First-principles data

MgLaPd2 (space group R-3m)
functional: PBEsol
elastic tensor component C13: 58.30 GPa
elastic tensor component C33: 101.2 GPa
elastic tensor component C44: 30.66 GPa
ν_VRH: 0.327
longitudinal wave speed c_L in a polycrystal: 3.959 km s⁻¹
S-wave velocity of the polycrystalline material: 2.008 km s⁻¹

YZr2Zn (space group P4mm)
functional: PBEsol
elastic tensor component C13: 67.63 GPa
elastic tensor component C33: 99.77 GPa
elastic tensor component C44: 48.73 GPa
ν_VRH: 0.309
longitudinal wave speed c_L in a polycrystal: 4.418 km s⁻¹
S-wave velocity of the polycrystalline material: 2.324 km s⁻¹

Ru5Rh3Co4 (space group P3m1)
functional: PBEsol
elastic tensor component C13: 165.2 GPa
elastic tensor component C33: 517.8 GPa
elastic tensor component C44: 118.7 GPa
highest spin magnetic moment among all atomic sites: 1.700 μB
ν_VRH: 0.280

Sc2ZrIn (space group I4/mmm)
functional: PBEsol
elastic tensor component C13: 57.75 GPa
elastic tensor component C33: 106.4 GPa
elastic tensor component C44: 43.36 GPa
ν_VRH: 0.280
longitudinal wave speed c_L in a polycrystal: 4.821 km s⁻¹
S-wave velocity of the polycrystalline material: 2.664 km s⁻¹

Rh2Co3Ni (space group P3m1)
functional: PBEsol
elastic tensor component C13: 143.7 GPa
elastic tensor component C33: 436.2 GPa
elastic tensor component C44: 96.21 GPa
highest spin magnetic moment among all atomic sites: 1.784 μB
ν_VRH: 0.296
longitudinal wave speed c_L in a polycrystal: 6.201 km s⁻¹

V2Mn3Al (space group P4/mmm)
functional: PBEsol
elastic tensor component C13: 137.1 GPa
elastic tensor component C33: 359.6 GPa
elastic tensor component C44: 87.12 GPa
highest spin magnetic moment among all atomic sites: 0.948 μB
ν_VRH: 0.292
longitudinal wave speed c_L in a polycrystal: 7.107 km s⁻¹

CsLaTe2 (space group P63/mmc)
functional: PBEsol
elastic tensor component C13: 18.22 GPa
elastic tensor component C33: 44.91 GPa
elastic tensor component C44: 16.97 GPa
ν_VRH: 0.273

CrMn2Pt (space group P4/mmm)
functional: PBEsol
remark: doubtful
elastic tensor component C13: 122.8 GPa
elastic tensor component C33: 325.3 GPa
elastic tensor component C44: 180.0 GPa
highest spin magnetic moment among all atomic sites: 2.081 μB
ν_VRH: 0.194